{"formula": "FeIrCo4", "sg": "Pmmm", "case": "(110) surface, 8.2 Å film", "xc": "HSEsol", "remark": "not the ground state; doubtful", "work function Φ [eV]": 4.95}
{"formula": "ordered Zr0.2Ti0.8", "sg": "I4/m", "xc": "EAM (force field)", "elastic stiffness constant C44 [GPa]": 54.95, "ν (Hill average)": 0.357, "aggregate compressional wave velocity V_P [km s⁻¹]": 5.295, "S-wave velocity of the polycrystalline material [km s⁻¹]": 2.499, "θ_D from the mean sound velocity [K]": 314.9}
{"formula": "C4 Hf6 N3 Ti1", "sg": "R3m", "case": "point defect O(N) (site 3 of 3), 1-in-12 replacement", "xc": "r²SCAN+D3(BJ)-ATM", "remark": "doubtful", "density of electronic states g(E) within roughly 0.4 eV on either side of the Fermi level [states/eV per atom]": 0.224}
{"formula": "Fe5Ir", "sg": "Cmmm", "xc": "SevenNet-l3i5 (machine-learned potential)", "shear modulus (VRH average) [GPa]": 73.27, "E_Hill [GPa]": 189.5, "ν (Hill average)": 0.293, "aggregate compressional wave velocity V_P [km s⁻¹]": 4.799, "S-wave velocity of the polycrystalline material [km s⁻¹]": 2.597, "θ_D from the mean sound velocity [K]": 376.8}
{"formula": "ordered La4Ge2.5Sn0.5", "sg": "I-4", "case": "point defect Sn(Ge)^{0} (site 1 of 2), 28-atom supercell", "xc": "r²SCAN+D3(BJ)-ATM+SOC", "density of electronic states g(E) within roughly 0.4 eV on either side of the Fermi level [states/eV per atom]": 0.404}
{"formula": "Ba2Sr2Zn", "case": "(001) film, about 13 Å thick (on the ordered crystal's own axes), with La for the outermost Sr", "xc": "LDA", "calculated band gap E_g [eV]": 0.00}
{"formula": "TaW3S5Se3", "sg": "P3m1", "case": "neutral Cu interstitial, 36-atom cell", "xc": "rVV10", "density of electronic states g(E) within roughly 0.4 eV on either side of the Fermi level [states/eV per atom]": 0.233}
{"formula": "Cs3 F1 O4 Te1", "sg": "P-43m", "case": "point defect Cl(O), 1-in-16 replacement", "xc": "r²SCAN+D3(BJ)", "calculated largest eigenvalue gap in the neighborhood of the Fermi level [eV]": 1.431, "calculated HOMO-LUMO gap [eV]": 0.975}
{"formula": "Bi4 Ge1 Sn1 Te8", "sg": "P2/m", "case": "2D form, 1 monolayer", "xc": "r²SCAN+rVV10", "mean nearest-neighbour distance [Å]": 3.039, "vertical height h between the lowest and highest atoms [Å]": 11.14, "a [Å]": 4.359, "lattice parameter b [Å]": 7.566}
{"formula": "Co1 Ir4", "sg": "R-3m", "case": "(10-11) face, film thickness 9.3 Å", "xc": "r2SCAN", "remark": "doubtful", "surface energy per unit area [J m-2]": 2.93}
{"formula": "Mg1 O4 Sn1 Zn2", "sg": "Cm", "case": "(010) face, film thickness 8.4 Å", "xc": "HSE06", "remark": "doubtful: it includes the strain energy of another functional's geometry", "surface energy per unit area [J m-2]": 0.44}
{"formula": "Ge4 O9 Sn1", "sg": "C2", "case": "point defect Sn(i)^{0}, 28-atom supercell", "xc": "r2SCAN", "largest displacement magnitude among host-lattice atoms [Å]": 0.929}
{"formula": "Co7 Ge3", "sg": "C2/m", "xc": "PBEsol", "bulk modulus K [GPa]": 218}
{"formula": "Hf2NbTe6", "sg": "C2/m", "case": "sheet, 2 layers", "xc": "r²SCAN+D3(BJ)", "work function Φ [eV]": 4.77}
{"formula": "CuB2C8N8 (copper(II) tetracyanoborate)", "case": "2D form", "xc": "PET-OMat-S (machine-learned potential)", "ΔE_f [eV/atom]": 0.24}
{"formula": "IrBi2O6", "sg": "Pc", "xc": "HSE06", "ΔE_f [eV/atom]": -0.76}
{"formula": "C2 Mo3 N2 Zr1", "sg": "C2/m", "case": "(010) face, film thickness 4.4 Å", "xc": "HSE06", "work function Φ [eV]": 4.29}
{"formula": "Au3 Ge2", "sg": "P-1", "case": "(010) face, film thickness 21.0 Å", "xc": "HSE06", "remark": "doubtful: it includes the strain energy of another functional's geometry", "surface energy per unit area [J m-2]": 0.55}
{"formula": "Sc3P2", "sg": "Pnma", "case": "(010) surface, 7.5 Å film", "xc": "r²SCAN+D3(BJ)-ATM", "density of electronic states g(E) within roughly 0.2 eV on either side of the Fermi level [states/eV per atom]": 0.743}
{"formula": "TiW7O16", "sg": "P1", "xc": "r2SCAN", "volume [Å^3/atom]": 10.1}
{"formula": "C1 Pb1 Y3", "sg": "Pm-3m", "case": "point defect Ge(Pb), 1-in-8 replacement", "xc": "r²SCAN+SOC", "density of electronic states g(E) within roughly 0.4 eV on either side of the Fermi level [states/eV per atom]": 0.419}
{"formula": "Au1 Cl1 Te2", "sg": "Cm", "xc": "PBEsol", "ΔE_f [eV/atom]": -0.25}
{"formula": "Sc2 Sn1 Zn2", "sg": "P4/mbm", "xc": "PBEsol", "density of electronic states g(E) within roughly 0.4 eV on either side of the Fermi level [states/eV per atom]": 0.548}
{"formula": "Pt6Ni5Al", "sg": "C2/m", "xc": "PBEsol+DMFT", "maximum long-time d-shell magnetic moment in the paramagnetic phase [Bohr magnetons]": 0.413, "largest instantaneous d-shell magnetic moment [Bohr magnetons]": 1.068}
{"formula": "ordered Hg0.8Zn0.2Se", "sg": "I-4m2", "xc": "HSE06", "calculated HOMO-LUMO gap [eV]": 0.155}
{"formula": "Zr2Ta2MoC5", "sg": "Imm2", "xc": "r²SCAN+rVV10", "density of electronic states g(E) within roughly 0.2 eV on either side of the Fermi level [states/eV per atom]": 0.313}
{"formula": "Ge1 Ni8", "sg": "I4/mmm", "case": "point defect H(i)^{0}, 27-atom simulation cell, Ge-rich chemical potentials", "xc": "BEEF-vdW", "remark": "doubtful: it includes the strain energy of another functional's geometry", "ΔE_f [eV]": 0.29}
{"formula": "MoNiAs", "sg": "P-62m", "case": "(10-10) surface, 10.3 Å film", "xc": "r²SCAN+rVV10", "remark": "doubtful: it includes the strain energy of another functional's geometry", "surface energy per unit area [J m-2]": 2.15}
{"formula": "As2 Ge3 P1", "sg": "C2/m", "case": "2D form, 2-layer stack", "xc": "HSE12s", "ionization potential [eV]": 5.36}
{"formula": "Ge1 S3 Sn2", "case": "2D form", "xc": "WC", "remark": "doubtful: it includes the strain energy of another functional's geometry", "mixing enthalpy ΔH_mix with respect to GeS and SnS in the same 2D structure [meV per atom]": 4.527}
{"formula": "Ag1 O8 Pd6 Y1", "sg": "Pm-3", "case": "point defect N(O), 1-in-16 replacement", "xc": "HSE06", "remark": "doubtful: it includes the strain energy of another functional's geometry", "substitutional energy [eV]": 3.10}
{"formula": "NbTa5W3", "sg": "Imm2", "xc": "SCAN+rVV10", "remark": "doubtful: it includes the strain energy of another functional's geometry", "enthalpy of mixing ΔH_mix from the I4/mmm end members NbW8 and NbTa8 [meV per atom]": -61.98}